First-principles data

Calculations on InSn$_{2}$Bi [P4/mmm] with r²SCAN+rVV10 yield a real part of the dielectric function at 633 nm of -29 and an imaginary dielectric function ε$_{2}$(633 nm) of 25.

With r²SCAN, we obtain for Sc$_{2}$CoCuGa$_{4}$ [Amm2] a real part of the dielectric function at 633 nm of 1.8 and an imaginary dielectric function ε$_{2}$(633 nm) of 22.

With r²SCAN, we obtain for CeY3N4 [Cmmm] an average partial charge on cerium by Bader partitioning of 1.83 e, an average partial charge on yttrium by Bader partitioning of 1.94 e and an average partial charge on nitrogen by Bader partitioning of -1.91 e.

Calculations on Ca$_{2}$SiS$_{4}$ [Ama2] with r²SCAN yield a modulus of elasticity in shear of 21.2 GPa, an E-modulus of 54.5 GPa, a Poisson's ratio of 0.28, a density ρ of 2.47 g cm⁻³, a hydrostatic bulk modulus of 41.2 GPa and a universal anisotropy index A^U of 0.27.

With r²SCAN, we obtain for Mg2Rh4GaSn [P4/mmm] a real part of the dielectric function at 633 nm of 0.71 and an imaginary dielectric function ε$_{2}$(633 nm) of 19.

Calculations on Ba$_{2}$ReH$_{7}$ [Fmm2] with r²SCAN shifted to the HSE06 gap yield a calculated absorption edge offset above E$_{g}$ of 0.23 eV, a direct optical absorption onset E$_{onset}$ at 10 μm⁻¹ of 3.07 eV, an optical absorption coefficient for vertical transitions at a wavelength of 589 nm of 0.00 per μm and an ideal solar conversion efficiency of a 0.5 micron thick PV cell without phonon-assisted absorption of 8.9 %.

With r²SCAN, we obtain for Sc3PdC4 [Immm] a hyperbolic window width of 0.23 eV and a ⟨ε$_{2}$^inter⟩ (800–2500 nm) of 26.

Calculations on V$_{2}$MoTe$_{6}$ [C2/m] with r²SCAN+rVV10 yield an occupation n_5p per Te atom of 4.2 and a centre of gravity of the occupied Te 5p states with respect to the Fermi energy of -3.06 eV.